First-principles data

Compound; Space group; System; Method; Remark; Result
monoclinic Rh₄Ga₄Cu₆YLaO₂₄; P2/m; -; r²SCAN; -; "rigidity modulus 101 GPa; elastic modulus 264 GPa"
rhombohedral BiPt₂Sb₃; R3̄; -; r²SCAN; -; formation energy per atom -0.4 eV/atom
rhombohedral TaLi₇O₆; R3; -; r²SCAN; -; formation energy per atom -2.4 eV/atom
tetragonal BiSn₂Sr; P4/mmm; neutral bismuth vacancy (VBi), Bi-rich; r2SCAN+rVV10; -; formation energy 0.8 eV
tetragonal Be₈TiGe₇P₁₆(1 0 2) slab; P4̄; -; r²SCAN; may be polar; E_surf 1.2 J m-2
tetragonal Ir₈Ti₂CsSb₂; P4/mmm; -; r²SCAN; -; formation energy per atom -0.6 eV/atom
orthorhombic MoTi₃N₄(1 0 0) slab; Cmmm; -; r²SCAN; -; E_surf 1.3 J m-2
rhombohedral Ga₂Th₂KGe₂N₂; R3̄m; -; r2SCAN+rVV10; -; "rigidity modulus 42 GPa; elastic modulus 104 GPa"
cubic BeNiCoGe; F4̄3m; -; r²SCAN; -; formation energy per atom -0.2 eV/atom
tetragonal Co₈Ca₇N₈; P4̄m2; -; r²SCAN; -; net magnetic moment μ 0.0 Bohr magnetons per atom
tetragonal In₂Mg₁₃PbAg₄Te₂₀(3 1 0) slab; I4̄; -; r2SCAN+rVV10; may be polar; E_surf 0.5 J m-2
monoclinic Au₁₇Zr₃₆C₁₇PS; Cm; -; r²SCAN; -; "theoretical density 9.31 g/cm^3; energy above the convex hull of competing phases 94 meV/atom; E_coh 6.33 eV/atom; D(EF) 0.74 per eV per atom"
hexagonal Pd₂K; P6₃/mmc; -; r²SCAN; -; "rigidity modulus 31 GPa; elastic modulus 82 GPa"
monoclinic Sb₂TeSe₃; P2₁/m; -; r2SCAN+rVV10; -; formation energy per atom -0.2 eV/atom
Be2ZrTiTe2; Amm2; (001) surface; r2SCAN+rVV10; -; E_surf 0.2 J m-2
Na2CuVS4; Fddd; -; r2SCAN+rVV10; -; net magnetic moment μ 0.0 Bohr magnetons per atom
orthorhombic In₂CaI₄; Pnma; -; the study of doping limits (r2SCAN, against HSE06's band edges); -; "lowest Fermi level attainable by p-type doping, referenced to the VBM 0.43 eV; n-type doping limit below the CBM 1.29 eV; lower of the n-type and p-type doping limits 0.43 eV"
orthorhombic W₅TaSi₂; Pmma; -; r²SCAN; -; bulk modulus 273 GPa
NiPtO3; R3c; (11-20) surface, on: cation; r2SCAN+U; with the H2O split; "E_ads(H₂O) on a metal or metalloid ion -2.55 eV; H₂O adsorption energy minus NH₃ adsorption energy on a metal/metalloid cation -0.07 eV"
Cs4NaSnWO3F9; P3m1; (10-11) surface; r²SCAN; -; E_surf 0.2 J m-2
triclinic InTlZn₇Ge₇As₁₆; P1; -; HSE06; -; calculated band gap Eg 0.7 eV
tetragonal Ga₂HgTi; P4/mmm; interstitial hydrogen atom (Hᵢ); r²SCAN; -; "H binding energy (one added atom) -0.85 eV; effective volume of one added hydrogen atom 3.9 Å^3; ΔM_tot of the cell on adding one H atom 0.04 Bohr magnetons"
rhombohedral NiBa₃O₄; R3̄c; -; r²SCAN; -; bulk modulus 79 GPa
LiCu2PS4; I-42m; -; HSE06; -; average volume per atom 18 Å³/atom